compound, symmetry, case, method, mean transverse strain [%]
tetragonal ZnHgTe2, P-4m2, uniaxial strain ε = -3% along [001], PBE, 1.159
hexagonal AlBNP, P-6m2, uniaxial strain ε = -1.5% along [11-20], PBE+D3(BJ), 0.251
GeSi4C5, I-4m2, +1.2% uniaxial strain along [110], PBEsol, -0.304
orthorhombic HgSnSeTe, Pmm2, uniaxial strain ε = +3% along [010], r2SCAN, -1.034
rhombohedral Ga3InP4, R3m, uniaxial strain ε = -2.4% along [1-100], PBE, 0.560
tetragonal iron (Fe), I4/mmm, uniaxial strain ε = +2.4% along [001], PBE, -0.383
tetragonal ZrGeTe, P4/nmm, uniaxial strain ε = -1.2% along [001], PBE+D3(BJ), 0.277
Pb2HfZrO6, R3m, -0.5% uniaxial strain along [11-20], PBEsol, 0.158
CrS2, P-3m1, -1.2% uniaxial strain along [1-100], rev-vdW-DF2, 0.345
Ga3P2As, P3m1, +1.5% uniaxial strain along [0001], LDA, -0.269
WMoS4, R3m, +0.75% uniaxial strain along [1-100], PBE+D3(BJ), -0.158
Mn3Ir2Al3, P-6m2, -2% uniaxial strain along [0001], PBE, 0.243